Calculated properties

compound, symmetry, case, theory, remark, result, expt.
monoclinic Mo4S4Se3Te, Cm, "neutral tellurium antisite on the molybdenum site (site 1 of 4), supercell of 24 atoms", r²SCAN+D3(BJ), -, average outward relaxation of the first-neighbor shell around the defect 0.125 Å; maximum atomic displacement in the host lattice 0.145 Å, -
Cd3Zn3S4Se2, C2, -, r²SCAN, -, V/N 23.4 A^3/atom, -
trigonal AgSe2Y, P-3m1, -, HSE, -, V/N 24.2 A^3/atom, -
K3YCl6, R-3, -, GGA-PBEsol, -, C44 6.84 GPa; Poisson's ratio from the Hill-averaged bulk and shear moduli 0.328; polycrystalline longitudinal sound velocity 3.374 km s⁻¹; isotropic aggregate VS 1.708 km s⁻¹; Debye temperature from elastic wave velocities 179.6 K, -
cubic Co2MnSn, Fm-3m, -, r²SCAN+rVV10, -, N(E) within ~0.4 eV of EF 0.539 states/eV per atom; spin polarization near the Fermi level 2.51 %; maximum local spin moment 3.443 μ_B, "ordered moment = 3.6 μB (L2_1, for Mn)"
trigonal MgS3Sr2 (10-10), P-3m1, t_film = 10.5 Å, HSE, -, E_vac − E_VBM 4.99 eV, -
ferroelectric orthorhombic hafnium oxide, -, "indium on the hafnium site, on 1 of 8 sublattice sites", r²SCANh, -, computed largest spacing between adjacent energy levels near the Fermi level 5.178 eV; computed HOMO-LUMO gap 0.000 eV; total magnetization of the cell 1 μ_B; maximum local spin moment 0.149 μ_B, undoped HfO2 (amorphous): band gap = 5.7 eV (electron energy loss spectroscopy)
rhombohedral Al3InO8Zn2, R-3m, "neutral oxygen-site vacancy (next to 3 Al and 1 Zn), 28-atom simulation cell, with respect to the elemental phases", MACE-MPA-0 (machine-learned potential), -, E_f 6.23 eV, -
Na3HgF6, R3, "neutral Na vacancy (site 1 of 3), 30-atom cell", r²SCAN+D4, "doubtful: the average over energy may be far from the value at the Fermi level itself, and can even change the other way", N(E) within ~0.4 eV of EF 0.566 states/eV per atom, -
monoclinic Al3Ga2InSb6, Cm, -, DD-PBE0, -, computed largest spacing between adjacent energy levels near the Fermi level 0.789 eV; computed HOMO-LUMO gap 0.789 eV, -
SrCaZnAs2, Cmc21, -, r²SCAN, -, conduction-band effective mass 0.32 mₑ, -
monoclinic lanthanum aluminate (001), C2/c, t_film = 11.3 Å, GGA-PBEsol, -, E_vac − E_VBM 4.93 eV, -